| crystal | space group | theory | remark | Pugh's ratio B/G | vl [km/s] | transverse speed of sound [km/s] | average elastic wave velocity vm [km/s] | Debye characteristic temperature [K] | lower limit of lattice thermal conductivity [W/mK] |
|---|---|---|---|---|---|---|---|---|---|
| tetragonal YZrRuIr | P4mm, No. 99 | r²SCAN | metallic, and in good metals electrons carry most of the heat | 2.56 | 4.78 | 2.42 | 2.72 | 305 | 0.76 |
| Sc6GaAs2S3 | C2/m | r²SCAN | metallic, and in good metals electrons carry most of the heat | 1.55 | 6.33 | 3.73 | 4.13 | 459 | 1.1 |
| monoclinic Ca3Ni2Sn4 | C2/m, No. 12 | r²SCAN | metallic, and in good metals electrons carry most of the heat | 2.02 | 4.19 | 2.29 | 2.55 | 264 | 0.59 |
| monoclinic Na2CeCu2Te4 | C2/m, No. 12 | r2SCAN+rVV10 | metallic, and in good metals electrons carry most of the heat | 2.89 | 2.78 | 1.35 | 1.52 | 150 | 0.34 |